DFT results

When SrCaNi4As4 (C2/m) (+1% uniaxial strain along [100]) is calculated with DFT-PBEsol, the average DOS within approximately ±0.2 eV of the Fermi level is 0.521 states/eV per atom, the strain-induced change in total energy is 0.542 meV per atom and the uniaxial stress (+ tensile, − compressive) is 0.992 GPa.
When In3AuNi2 (Cmmm, orthorhombic) is calculated with DFT-r2SCAN, the average DOS within approximately ±0.2 eV of the Fermi level is 0.492 states/eV per atom.
When Sn2AuCu5 (Amm2, orthorhombic) is calculated with DFT-PBE, the average DOS within approximately ±0.2 eV of the Fermi level is 0.270 states/eV per atom.
In experiments on unstrained MnAu (CsCl type, tetragonally distorted at room temperature, P4/mmm), the ordered moment is 4.6 μB (for Mn, extrapolated to 0 K). We ran DFT-r2SCAN on MnAu (Pm-3m) (on the lattice of MnZn) and found that its average DOS within approximately ±0.2 eV of the Fermi level is 0.424 states/eV per atom, its mean Fermi speed is 8.553 10⁵ m/s, its spin polarisation near the Fermi level is -40.17 % and its maximum local spin moment is 4.004 μ_B.
When Si4C (Cm, monoclinic) is calculated with r2SCAN+D3(BJ), the average DOS within approximately ±0.2 eV of the Fermi level is 0.087 states/eV per atom.
When Pd2Co3 (C2/m, monoclinic) is calculated with LDA (VWN), the average DOS within approximately ±0.2 eV of the Fermi level is 0.971 states/eV per atom, the spin polarisation near the Fermi level is -71.53 % and the maximum local spin moment is 1.808 μ_B.
When CdHgFe2 (Fm-3m, cubic) is calculated with DFT-PBE (remark: not the ground state), the average DOS within approximately ±0.2 eV of the Fermi level is 1.823 states/eV per atom, the mean Fermi speed is 1.559 10⁵ m/s and the maximum local spin moment is 2.764 μ_B.
We ran DFT-PBEsol on GeBiInTe4 (I-4m2, tetragonal) (P = 2 GPa) (remark: doubtful) and found that its average DOS within approximately ±0.2 eV of the Fermi level is 0.287 states/eV per atom.